We ran HSE06-D3(BJ)//r²SCAN+rVV10 on the reaction O-H* + Co(acac)3 → O-Co(acac)2* + Hacac (first ligand exchange) on α-cristobalite SiO₂(101) terminated by 4.9 non-geminal single silanol groups per nm² (1.63 nm² supercell) (remark: r2SCAN+rVV10 missed its lab check on barriers; a structure isn't fully relaxed; its electronic state is in doubt; the saddle may be that of another motion) and found that its activation barrier (from the adsorbed state) is 1.32 eV, its transition-state energy (relative to the separated reactants) is -0.12 eV and its reverse barrier (from the adsorbed products) is 1.06 eV.